Calculated properties

r²SCAN+rVV10 predicts that Y3ZrSb5 (space group P63/mcm, hexagonal) has an enthalpy of formation of -1.1 eV/atom.
r²SCAN gives CoTi4S8 (space group C2/m, monoclinic) a mean Bader charge on cobalt atoms of 0.81 e, a mean Bader charge on titanium atoms of 1.80 e and a mean Bader charge on sulfur atoms of -1.00 e.
r²SCAN predicts that La6RuIrAu2 (space group P21/c) has a nearest-neighbour La–Ru distance of 2.78 angstrom, a nearest-neighbour La–Ir distance of 2.83 angstrom and a nearest-neighbour La–Au distance of 3.12 angstrom.
r²SCAN gives Y4MgPd5 (space group P4/mmm, tetragonal) a ρλ figure of merit along the worst transport axis of 15.5 ×10⁻¹⁶ Ω m².
r²SCAN shifted to the HSE06 gap gives Na3SmY2S6 (space group C2/m) (remark: 4f levels left out) a lowest photon energy with direct absorption coefficient α_dir ≥ 1 μm⁻¹ of 3.97 eV, a calculated optical absorption onset relative to E_g of 0.76 eV, a lowest photon energy with direct absorption coefficient α_dir ≥ 10 μm⁻¹ of 4.03 eV, a direct absorption coefficient at 589 nm of 0.00 per μm and a limiting efficiency of a 0.5-micrometre-thick solar cell based on the direct absorption spectrum of 0.1 %.
r²SCAN predicts that SrFe2Sn2 (space group Pmmn, orthorhombic) has an electric field gradient (EFG) V_zz at strontium nuclei of -1.83 ×10²¹ V/m², an EFG asymmetry parameter η at the Sr site of 0.35, an abs(C_Q) for Sr of 13.5 MHz, a maximum strontium nuclear quadrupole resonance (NQR) frequency of 2.22 MHz, an electric field gradient (EFG) V_zz at iron nuclei of 4.40 ×10²¹ V/m² and an EFG asymmetry parameter η at the Fe site of 0.52.
r²SCAN+rVV10 shifted to the HSE06 gap predicts that Na2NpCl5 (space group Cmcm, orthorhombic) has a zero-frequency electronic refractive index of 1.60, an ε_inf of 2.56, a n(589 nm) of 1.62, a static electronic birefringence of 0.038, a birefringence at a wavelength of 589 nm of 0.040 and a reciprocal dispersive power of 39.
r²SCAN gives Sc2RuGa (space group P4/mmm, tetragonal) a reflectance at a wavelength of 450 nm of 46 %, a reflectance at a wavelength of 550 nm of 50 %, a reflectance at a wavelength of 633 nm of 49 % and a reflectance at a wavelength of 650 nm of 50 %.
r²SCAN gives La8Mg2In (space group C2/m, monoclinic) an average QTAIM atomic volume of La of 34.1 Å3, an average QTAIM atomic volume of Mg of 30.8 Å3 and an average QTAIM atomic volume of In of 44.0 Å3.
r²SCAN + SOC gives C24H24BN (space group I-42m) an energy separation of the spin-split valence bands of 0.00 meV and a conduction-band spin splitting of 0.00 meV.
r²SCAN predicts that V5Ru4Pt (space group P4/mmm) has a plasma frequency of 3.16 eV, an RMS Fermi velocity of 2.50 ×10⁵ m/s, a product of electrical resistivity ρ and carrier mean free path λ of 13.8 ×10⁻¹⁶ Ω m², a minimum plasma energy ħω_p of 1.83 eV, a maximum plasma energy ħω_p of 3.65 eV and a resistivity scaling figure of merit ρλ for the best axis of 10.5 ×10⁻¹⁶ Ω m².
r²SCAN predicts that RbTcO3 (space group P-1, triclinic) has a magnetic moment of 0.0 μ_B/atom.
r²SCAN gives Pd6Au2In (space group C2/m, monoclinic) an enthalpy of formation of -0.3 eV/atom.
r²SCAN+rVV10 gives CsMnS2 (space group C2/c, monoclinic) a VB1–VB2 splitting in the spin channel of the VBM of 0.00 eV.
r²SCAN predicts that Ba2PdAg3Sn4 (space group P-4m2) has a CIE 1976 lightness of 75, an a* (CIELAB colour) of 13, a yellowness (b*) of 8 and a CIELAB chroma of 16.
GW (G₀W₀@r²SCAN) gives ZnIn2SnP4 (space group I-42m) a calculated band-gap energy of 1.5 eV.